DFT results

At the r²SCAN-D4//ωB97X-D3(BJ) level, the gas-phase reaction of the precursor Rh(hfac)(CO) with the co-reactant CH3CH2I, giving Rh(C2H5)(hfac)I(CO) by oxidative addition (hfac: hexafluoroacetylacetonate) (remark: the same calculation in ωB97M-V missed its lab check on activation energies; backside and radical paths weren't searched) shows a ΔH‡ (298 K, singlet path, vs. separated reactants) of -72.4 kJ/mol.
At the r²SCAN on HSE06 geometries level, the complex formed by a lutetium substitutional on hafnium and a tungsten substitutional on hafnium in monoclinic HfO2 [P2_1/c, No. 14] (charge -1, spin 1, about C1 symmetry, nucleus: Hf with 7 O at 2.05 to 2.25 Å, 3.41 Å from the atom with the most spin) shows a local spin population from Voronoi analysis of 0.006 electrons.
According to harmonic transition-state theory on optB88-vdW//rev-vdW-DF2, the reaction Mo(C6H6)2* + O* → Mo(C6H6)* + cyclo[CH(O)CHCHCHCHCH]* on Mo(321) (remark: the same calculation in rev-vdW-DF2 missed its lab check on barriers; an adsorbate's ring lies on the surface, and has nearly left its metal; the barrier may be far too high, as the path may not begin at the reactant's lowest pose; only an estimate, as no saddle converged) has a log10 of the forward reaction rate per site in s⁻¹ at unit coverages and 200 °C of -12.9, a log10 of the forward reaction rate per site in s⁻¹ at unit coverages and 300 °C of -8.3 and a log10 of the forward reaction rate per site in s⁻¹ at unit coverages and 400 °C of -5.0.
According to rev-vdW-DF2, the reaction Hf(N(CH3)2)3(NH)* + H* → Hf(N(CH3)2)2(NH)* + HN(CH3)2* on Hf/N-terminated HfN(100) (remark: this method missed its lab check; a much lower path may exist) has an activation barrier with respect to the separately adsorbed reactants of 2.12 eV.